{"formula": "Be2HgZn3S6", "sg": "C2", "xc": "r2SCAN", "mean electron effective mass [m_e]": 0.29}
{"formula": "scandium vanadium oxide (ScVO4)", "sg": "P2/c, no. 13", "xc": "PBEsol", "mean electron effective mass [m_e]": 3.00}
{"formula": "CaSnSeO6", "sg": "P312", "xc": "r2SCAN", "mean electron effective mass [m_e]": 0.48}
{"formula": "magnesium phosphide (MgP2)", "sg": "Pna2_1, no. 33", "xc": "TASK", "mean electron effective mass [m_e]": 0.53}
{"formula": "ordered Sr0.5Ca0.5Y2O4", "sg": "Amm2, no. 38", "xc": "r2SCAN", "mean electron effective mass [m_e]": 0.75}
{"formula": "AcLaTl2Te2Se2", "sg": "P2/m, no. 10", "xc": "r2SCAN", "mean electron effective mass [m_e]": 0.94}
{"formula": "BiSb7O14", "sg": "P1", "xc": "PBEsol", "mean electron effective mass [m_e]": 0.85}
{"formula": "platinum tin sulfide (PtSnS)", "sg": "Pca2_1, no. 29", "xc": "r2SCAN+SOC", "mean electron effective mass [m_e]": 0.23}
{"formula": "MgB2F8", "sg": "C2/m, no. 12", "xc": "mTASK", "mean electron effective mass [m_e]": 0.62}
{"formula": "bismuth telluride (Bi2Te3)", "sg": "Pnma, no. 62", "xc": "r2SCAN+rVV10", "remark": "doubtful", "mean electron effective mass [m_e]": 0.22, "lab value": "Bi2Te3 (tetradymite, R-3m): electron mass 0.58 m_e (density-of-states)"}
{"formula": "InGaB2As4", "sg": "P1", "xc": "r2SCAN", "mean electron effective mass [m_e]": 0.21}
{"formula": "ordered HfS0.5Se1.5", "sg": "P2_1/m, no. 11", "case": "free-standing 2D crystal, 2-layer slab", "xc": "rVV10", "remark": "doubtful", "mean electron effective mass [m_e]": 0.39}
{"formula": "Pb3SrO4", "sg": "Cmmm", "xc": "HSE06", "remark": "doubtful", "mean electron effective mass [m_e]": 0.14}
{"formula": "ZnInPS", "sg": "R3m, no. 160", "xc": "r2SCAN", "mean electron effective mass [m_e]": 0.15}
{"formula": "In2GaAl2As5", "sg": "Imm2", "xc": "r2SCAN+D4", "mean electron effective mass [m_e]": 0.08}
{"formula": "Sr3BeN2O", "sg": "P4/mmm, no. 123", "xc": "HISS", "mean electron effective mass [m_e]": 0.34}